First-principles data

When ScFeCo2C (P4/mmm) is calculated with DFT-LDA, the net magnetization is 0.05 Bohr magnetons per atom.
When Ti3Ir2CoAl3 (P-62m) is calculated with HSE06 hybrid DFT, the net magnetization is 0.04 Bohr magnetons per atom.
When CuV2O6 (P-1) is calculated with optB86b-vdW, the net magnetization is 0.11 Bohr magnetons per atom.
When FeIr3 (P4/mmm) (+2.25% biaxial strain in the (001) plane, other dimensions held) is calculated with DFT (PBEsol), the net magnetization is 0.00 Bohr magnetons per atom.
When VRu2Si (Fm-3m) (at p = 7.5 GPa) is calculated with DFT-LDA (remark: not the ground state), the net magnetization is 0.09 Bohr magnetons per atom.
We ran DFT-LDA on Co4Pt5 (I4/mmm) and found that its net magnetization is 0.97 Bohr magnetons per atom.
We ran DFT (PBEsol) on ordered Ba0.5Ca0.5Eu2 (P4/mmm) and found that its net magnetization is 5.11 Bohr magnetons per atom.
When NiSnF6 (R-3) is calculated with WC+U, the net magnetization is 0.25 Bohr magnetons per atom.
We ran DFT-LDA on Fe4Al3 (I4/mmm) (+4.5% uniaxial strain along [001], other dimensions held) and found that its net magnetization is 1.13 Bohr magnetons per atom.
We ran PBEsol+SOC on Co2Si (Fm-3m) (with the lattice vectors of Ir2Si) and found that its net magnetization is 0.41 Bohr magnetons per atom.
We ran DFT (PBEsol) on HfTiFe10 (C2/m) (remark: doubtful: it relaxed to a cell whose proportions differ from the given one's by over 8%) and found that its net magnetization is 1.59 Bohr magnetons per atom.
We ran r2SCAN meta-GGA on LaCo2In2B (P4/mmm) and found that its net magnetization is 0.34 Bohr magnetons per atom.
When Mn3Pt (Pm-3m) is calculated with HISS, the net magnetization is 2.97 Bohr magnetons per atom.
When Mn2FeIn (F-43m) is calculated with HSE06 hybrid DFT (remark: not the ground state), the net magnetization is 2.88 Bohr magnetons per atom.
We ran HSE06 hybrid DFT on WRuCoNi (Pmmm) (under biaxial strain of +3% in the (001) plane, other dimensions fixed) and found that its net magnetization is 0.45 Bohr magnetons per atom.
We ran DFT-LDA on VCrIr3Co3 (P-6m2) and found that its net magnetization is 0.00 Bohr magnetons per atom.